First-principles data

aluminum monotelluride [No. 12], nanosheet, 1 layer; HSE06@PBE; ionization potential (IP): 5.33 eV
ZnAl3 [No. 12], (010) facet, 4.2 Å film; vdW-DF3-opt1; electronic DOS in a window of about ±0.2 eV centered on the Fermi energy: 0.434 states/eV per atom
Zr2N [No. 141], (101) facet, 8.1 Å film; DFT-PBEsol; workfunction: 3.05 eV
Pd2In3, (100) film, about 11 Å thick, with Tl for the outermost In; DFT-PBEsol; electronic DOS in a window of about ±0.2 eV centered on the Fermi energy: 0.372 states/eV per atom
ordered Zr0.5Ti0.5Se1.25Te0.75 [No. 1]; rVV10; lattice parameter a: 6.555 Å; length of lattice vector b: 7.440 Å; unit cell dimension c: 7.440 Å
TbH2O2Cl [No. 11]; DFT-PBEsol (remark: not the ground state); net magnetization: 1.00 μ_B/atom
YMn2Si2 [No. 139], (100) facet, 7.7 Å film; vdW-DF-C09; calculated band gap: 0.00 eV
Al2BPAs2 [No. 156]; DFT-r2SCAN; harmonic mean of the directional hole effective masses: 0.265 m_0; Voigt–Reuss–Hill shear modulus: 51.18 GPa; VRH-averaged elastic modulus E: 128.6 GPa; stiffness matrix element C11: 146.2 GPa; stiffness matrix element C12: 52.71 GPa
Fe2Pt2PdNi [No. 8], (010) facet, 7.6 Å film; DFT-PBEsol; net magnetization: 1.35 μ_B/atom
Ba2CuO3 [No. 12]; TM; electronic DOS in a window of about ±0.4 eV centered on the Fermi energy: 0.138 states/eV per atom
CrFeAs [P-62m], Ni substituting for Cr, 1 in 9; DFT-r2SCAN (remark: not the ground state; doubtful: it includes the strain energy of another functional's geometry); ΔE_sub: -0.55 eV
orthorhombic yttrium orthoaluminate, Mo_Al defect, 1 in 8; mTASK; total spin moment per cell: 3 Bohr magnetons
Nb4Ru5Ir [No. 2], (100) facet, 8.9 Å film; r2SCAN+SOC; specific surface energy: 2.47 J m⁻²
ordered Ba0.25Ca0.75Al2 [No. 160], V_Al (q = 0) defect (site 3 of 4), 48-atom cell; rVV10; electronic DOS in a window of about ±0.4 eV centered on the Fermi energy: 0.517 states/eV per atom
HfSn2S4Se2 [No. 12], nanosheet, 2 layers; HSE12s; calculated band gap: 1.30 eV
ordered InP0.375Sb0.625 [No. 8], Zn_In defect (site 5 of 8), 1 in 24; DFT-r2SCAN; lattice parameter a: 7.671 Å; length of lattice vector b: 4.432 Å; unit cell dimension c: 29.41 Å; doped-site bond distance d_avg, averaged over the 4 nearest neighbours: 2.612 Å; volume change per atom: -1.268 %
YNiZn4 [No. 187]; DFT-HSE06; electronic DOS in a window of about ±0.4 eV centered on the Fermi energy: 0.422 states/eV per atom
SrScPt2In [No. 119], Nb_Sc defect, 1 in 5; DFT-PBEsol; ΔE_sub: 1.76 eV
Mo3Re2S7Te3 [No. 8]; r2SCAN+D3(BJ) (remark: doubtful: the gap is so narrow that the bands may be crossed or inverted); calculated band gap: 0.14 eV
TaPt2 [I4/mmm], (110) surface, 11.9 Å film; DFT-r2SCAN; calculated band gap: 0.00 eV
ordered Sn0.6Si0.1Ge0.3 [No. 44]; DFT-PBEsol; electronic DOS in a window of about ±0.4 eV centered on the Fermi energy: 0.104 states/eV per atom; Sn3Si2–Sn3Ge2 mixing energy (Imm2 endmembers as reference): -1.666 meV per atom
Sc3Bi2Se [No. 12]; HISS; electronic DOS in a window of about ±0.4 eV centered on the Fermi energy: 0.336 states/eV per atom
FeCo2Pt3Ni2 [No. 99], (110) facet, 7.6 Å film; DFT-PBEsol; workfunction: 5.20 eV
ordered Ge0.25Si0.75 [No. 59], (001) facet, 10.9 Å film, hydrogen-capped; DFT-HSE06 (remark: doubtful: the cell's symmetry or starting geometry may have kept it from a lower structure); surface energy γ relative to the bulk crystal and gas-phase H2: 0.566 J m⁻²
SrPd6Sb4 [No. 187], K_Sr defect, 1 in 6; DFT-PBEsol; electronic DOS in a window of about ±0.4 eV centered on the Fermi energy: 0.451 states/eV per atom
Mg2AuGa2 [No. 12], Li_Au defect, 1 in 6; PET-OMAD-S (machine-learned potential); ΔE_sub: 0.83 eV
NbRh2Al, (110)-oriented slab, about 8 Å thick, with Ga for the outermost Al; HISS; calculated band gap: 0.00 eV
ordered CaSn0.5Si0.5O3 [No. 12]; DFT-r2SCAN; harmonic mean of the directional hole effective masses: 2.093 m_0; Voigt–Reuss–Hill shear modulus: 102.2 GPa; VRH-averaged elastic modulus E: 256.5 GPa; ν_VRH: 0.255; longitudinal sound speed in the polycrystalline material: 7.897 km s⁻¹; v_t (polycrystal): 4.527 km s⁻¹
ordered In0.4Al0.6P0.4Sb0.6 [No. 8], V_In (q = 0) defect (next to 4 P), 30-atom cell, from the pure elements; MS-PBEl (remark: doubtful: it includes the strain energy of another functional's geometry); E_form: 3.60 eV
Mo3Zn [No. 223], V_Mo (q = 0) defect, 32-atom cell, Mo-rich; vdW-DF2 (remark: doubtful: it includes the strain energy of another functional's geometry); E_form: 1.50 eV
ilmenite nickel titanate, Ta_Ni defect, 1 in 8; DFT-HSE06 (remark: not the ground state); calculated widest band gap in the vicinity of the Fermi level: 2.959 eV; calculated HOMO-LUMO energy gap ΔE_HL: 0.427 eV; total spin moment per cell: 11 Bohr magnetons; largest atomic spin magnetic moment: 1.712 Bohr magnetons
AgAlSe2 [R-3m], (11-20) surface, 3.7 Å film; SCAN; calculated band gap: 2.52 eV; vs experiment: bulk AgAlSe2 (chalcopyrite, I-42d): band gap = 2.55 eV